Calculated properties

Formula; Space group; System; Theory; Remark; Result
Au3Cu2; -; (001) film, about 13 Å thick ({111} on the underlying tetragonal axes); vdW-DF3-opt2; doubtful; mean density of states in a window of roughly ±0.2 eV centred on E_F 0.309 states/eV per atom
ScZrZn3; -; (010) surface slab, about 13 Å thick (on the ordered crystal's own axes), with Er for the outermost Sc; WC; -; "mean density of states in a window of roughly ±0.2 eV centred on E_F 3.997 states/eV per atom; spin polarization around the Fermi energy -80.20 %; maximum local spin moment 2.348 μB"
MnCo5Ga2; I4/mmm; (100) surface, 6.0 Å film; HISS; -; "mean density of states in a window of roughly ±0.2 eV centred on E_F 0.196 states/eV per atom; spin polarization around the Fermi energy 21.48 %; maximum local spin moment 4.158 μB"
HfAg (0 0 1); P4/nmm; 19.6 Å film; DFT (LDA); -; mean density of states in a window of roughly ±0.2 eV centred on E_F 0.824 states/eV per atom
Ba2Sr6Au; Fm-3m; (111) surface, 14.1 Å film; DFT-PBEsol; doubtful; mean density of states in a window of roughly ±0.2 eV centred on E_F 1.296 states/eV per atom
LuCo2Ge2 (1 0 0); I4/mmm; 5.8 Å film; HISS; -; mean density of states in a window of roughly ±0.2 eV centred on E_F 0.415 states/eV per atom
Mg2Pd3Sb; -; (11-20) surface slab, about 9 Å thick (on the ordered crystal's own axes); DFT-r2SCAN; -; mean density of states in a window of roughly ±0.2 eV centred on E_F 0.335 states/eV per atom
TiBiSe2; P-6m2; -; BEEF-vdW; -; "mean density of states in a window of roughly ±0.2 eV centred on E_F 0.405 states/eV per atom; average Fermi velocity 5.541 10⁵ m/s; maximum local spin moment 0.634 μB"
Ru2NiCu5; P3m1; -; HISS; -; mean density of states in a window of roughly ±0.2 eV centred on E_F 0.493 states/eV per atom
CaLa2P (11-20); R-3m; 8.0 Å film; vdW-DF-C09; -; mean density of states in a window of roughly ±0.2 eV centred on E_F 1.294 states/eV per atom
TiNbNi; Ima2; (010) surface, 9.1 Å film; DFT-HSE06; -; mean density of states in a window of roughly ±0.2 eV centred on E_F 0.825 states/eV per atom
MgAu2Bi (1 1 0); P4/mmm; 7.3 Å film; BEEF-vdW; -; mean density of states in a window of roughly ±0.2 eV centred on E_F 0.385 states/eV per atom